Computed values

Q: What does r2SCAN give for Ti2CS2 in I4/mmm (remark: doubtful)?
A: The near-Fermi-level density of states (DOS, window half-width ≈ 0.2 eV) is 0.191 states/eV per atom.

Q: What does PBEsol give for AlBi2TiO6 in R3?
A: The near-Fermi-level density of states (DOS, window half-width ≈ 0.2 eV) is 0.332 states/eV per atom.

Q: What does PW91 give for GaGeSbSe4 in I-4m2 (at 6 GPa)?
A: The near-Fermi-level density of states (DOS, window half-width ≈ 0.2 eV) is 0.267 states/eV per atom.

Task: estimate the r2SCAN result for Al2RuWTi in I4mm (+1% uniaxial strain along [100]).
Answer: near-Fermi-level density of states (DOS, window half-width ≈ 0.2 eV) 0.670 states/eV per atom and σ (uniaxial, tension positive) 0.954 GPa

Task: estimate the SCAN result for TaN (tantalum nitride) in P63/mmc (-0.5% biaxial strain in the (11-20) plane).
Answer: near-Fermi-level density of states (DOS, window half-width ≈ 0.2 eV) 0.150 states/eV per atom and mean Fermi velocity ⟨vF⟩ 4.182 10⁵ m/s

Q: What does PBE give for Cu5Zr in F-43m?
A: The near-Fermi-level density of states (DOS, window half-width ≈ 0.2 eV) is 0.571 states/eV per atom.

Q: What does PBE give for ZrSi3C2Ge2 in P3m1 (remark: doubtful)?
A: The near-Fermi-level density of states (DOS, window half-width ≈ 0.2 eV) is 0.119 states/eV per atom.

Task: estimate the WC result for Fe3Mn in P2/m.
Answer: near-Fermi-level density of states (DOS, window half-width ≈ 0.2 eV) 1.009 states/eV per atom, mean Fermi velocity ⟨vF⟩ 2.530 10⁵ m/s, electron spin polarization in an energy window around EF 48.90 % and max. atomic spin moment ms 2.255 μ_B